Calculated properties

compound & case & theory & remark & calculated change in E_g with doping (host-like valence edge to host-like conduction edge) [eV] \\
\hline
Bi-doped ZnO (P63mc, 2.78% of Zn sites substituted, 1.2×10²¹ cm⁻³) & periodic array of neutral dopants, at the undoped r2SCAN lattice, no spin-orbit coupling & LAK on r2SCAN geometries & the same calculation in HSE06 missed its lab check & 0.345 \\
S-doped InN (P63mc, 6.25% of N sites substituted, 2.0×10²¹ cm⁻³) & periodic array of neutral dopants, at the undoped r2SCAN lattice, no spin-orbit coupling & HSE06 on r2SCAN geometries & this method missed its lab check & -0.086 \\
HfS2 (P-3m1) with Re on 11.1% of the Hf sites (1.7×10²¹ cm⁻³) & bulk layered crystal, periodic array of neutral dopants, at the undoped r2SCAN+rVV10 lattice, no spin-orbit coupling & r2SCAN on r2SCAN+rVV10 geometries & not checked against measurements; other states lie between the host-like edges & -0.025 \\
BAs (F-43m) with C on 1.56% of the B sites (5.7×10²⁰ cm⁻³) & periodic array of neutral dopants, at the undoped r2SCAN lattice, no spin-orbit coupling & r²SCAN & the same calculation in HSE06 missed its lab check; its carriers are neither clearly free nor bound & -0.045 \\
cubic In2O3 (space group Ia-3) in which Pb replaces 1.56% of the In atoms (4.8×10²⁰ cm⁻³) & periodic array of neutral dopants, site beside 6 O, at the undoped r2SCAN lattice, site symmetry 2, no spin-orbit coupling & r²SCAN & the same calculation in HSE06 missed its lab check; another form is close in energy, and other methods may prefer it & -0.127 \\
β-Ga2O3:V (C2/m) with [V] = 3.2×10²¹ cm⁻³ (8.33% of the Ga sites) & periodic array of neutral dopants, site beside 6 O, at the undoped r2SCAN lattice, no spin-orbit coupling & LAK on r2SCAN geometries & not checked against measurements; other states lie between the host-like edges & 0.250 \\
wz-CdS (P6_3mc) with Al substituting on 6.25% of the Cd sites, 1.2×10²¹ cm⁻³ & periodic array of neutral dopants, at the undoped r2SCAN+rVV10 lattice, no spin-orbit coupling & LAK on r2SCAN geometries & the same calculation in HSE06 missed its lab check & -0.081 \\
2H-MoTe2 (P63/mmc) doped on the Mo site to V/(V + Mo) = 12.5% (1.6×10²¹ cm⁻³) & bulk layered crystal, periodic array of neutral dopants, at the undoped r2SCAN+rVV10 lattice, no spin-orbit coupling & r2SCAN on r2SCAN+rVV10 geometries & the same calculation in HSE06 missed its lab check & -0.097 \\
Al-doped wurtzite CdSe (P6₃mc) with Al on 2.78% of the Cd sites (4.9×10²⁰ cm⁻³) & periodic array of neutral dopants, at the undoped r2SCAN+rVV10 lattice, no spin-orbit coupling & TASK on r2SCAN geometries & the same calculation in HSE06 missed its lab check & -0.040 \\
Si-site P-doped Si3Ge (P-4m2, P/(P+Si) = 1.04%, N_P = 3.8×10²⁰ cm⁻³) & ordered alloy, periodic array of neutral dopants, site beside 4 Si, at the undoped r2SCAN lattice, site symmetry -42m, no spin-orbit coupling & LAK on r2SCAN geometries & the same calculation in HSE06 missed its lab check; another form is close in energy, and other methods may prefer it & 0.001 \\